{"compound": "AlSr2SbTe5", "space_group": "#36", "method": "r2SCAN+rVV10", "single-axis rms displacement u_rms (Sr, 0 K) [Å]": 0.049, "single-axis rms displacement u_rms (Al, 0 K) [Å]": 0.055, "single-axis rms displacement u_rms (Sb, 0 K) [Å]": 0.042, "single-axis rms displacement u_rms (Te, 0 K) [Å]": 0.042}
{"compound": "Mg2CdZn2Se5", "space_group": "Imm2", "method": "r2SCAN+rVV10", "single-axis rms displacement u_rms (Mg, 0 K) [Å]": 0.060, "single-axis rms displacement u_rms (Cd, 0 K) [Å]": 0.046, "single-axis rms displacement u_rms (Zn, 0 K) [Å]": 0.050, "single-axis rms displacement u_rms (Se, 0 K) [Å]": 0.045}